NbY3O7 [C2221, No. 20] / HSE06 hybrid DFT / formation energy -3.49 eV per atom
LaZn3Ga [I4mm] / r2SCAN meta-GGA / density 6.93 g/cm³ / energy above competing phases -9 meV/atom / cohesive energy 2.73 eV/atom / states at Fermi level 0.37 per eV per atom
GaGeO3 [P-31m] / the study of doping limits (r²SCAN, against HSE06's band edges) / n-type doping limit below the conduction-band bottom 0.68 eV / p-type doping limit above the valence-band top 2.26 eV / lower doping limit 0.68 eV
GaLi5Ge2O8 [Pc, No. 7], (110) face / r2SCAN meta-GGA / surface energy 1.10 J/m²
Ir2Si [Pnma, No. 62], (111) face / r2SCAN meta-GGA / work function 5.10 eV
rubidium triborate [P212121, No. 19] / r2SCAN meta-GGA / formation energy -2.58 eV per atom
AlNbHf2 [Cmcm, No. 63] / r2SCAN meta-GGA / mean energy of a set of vacancies 2.01 eV
GaEr7Na24Br48 [P-1, No. 2] / r²SCAN+rVV10 / formation energy -1.86 eV per atom
U2Ru2Sn [P4/mbm], (310) surface / r2SCAN meta-GGA / work function 3.76 eV
Co2CrTi3 [Cmmm, No. 65] / r²SCAN+rVV10 / calculated band gap 0.00 eV
PbBiO5As [C2/m, No. 12] / r2SCAN meta-GGA / volume 15.1 Å³ per atom
TmPtGa [Pnma], (101) surface / r2SCAN meta-GGA / adsorption energy of whole N2 in r2SCAN -0.46 eV
Sc2Fe [I4/mmm] / r2SCAN meta-GGA / bulk modulus 70 GPa
AlCdSbTe [R3m, No. 160] / an optimally tuned hybrid (PBE-based, with a spin-orbit correction) / calculated excess of the least direct gap over the band gap, by the optimally tuned hybrid 0.00 eV
3R-molybdenum(IV) selenide / r²SCAN+rVV10 / density 6.81 g/cm³ / energy above competing phases -235 meV/atom / cohesive energy 4.56 eV/atom; vs experimental value: MoSe2 (P63/mmc): density = 6.9 g/cm³, cohesive energy = 4.55 eV per atom (heats of formation)
CdPb2TeO6 [C2/c, No. 15] / r2SCAN meta-GGA / formation energy -1.27 eV per atom
ScBiO4 [P2/c, No. 13], O monovacancy (V(O)) / the study of a defect (r²SCAN, against HSE06's band edges) / defect's formation energy in mid-gap, under the growth that favours it 1.14 eV
Zr3NiN3 [P4/mmm, No. 123], (001) face, spin polarisation off / r2SCAN meta-GGA / surface energy 1.49 J/m²
BeRu3V2 [P-3m1, No. 164], (10-10) face / r2SCAN meta-GGA / surface energy 3.17 J/m²
Al6Ga16In8MgPoO48 [C2, No. 5] / HSEsol / magnetic moment 0.00 μB per atom
FeMn3 [Pmmm, No. 47], (110) face / r2SCAN meta-GGA / surface energy 1.77 J/m²
CuCeCsTe4 [P4/nmm, No. 129] / r²SCAN+rVV10 / largest atomic moment 1.01 μB / magnetisation 0.00 T / size of the spin polarisation at Fermi level 0.00 % / lead of parallel spins over the best other order -9 meV per magnetic atom
ZnNi9Sr2 [Cmmm, No. 65] / r2SCAN meta-GGA / calculated band gap 0.00 eV
dicalcium stannate [Pbam, No. 55] / r2SCAN meta-GGA / depth of the self-trapped hole's level 1.58 eV / hole self-trapping energy 0.57 eV / depth of the level of a hole self-trapped on O 1.58 eV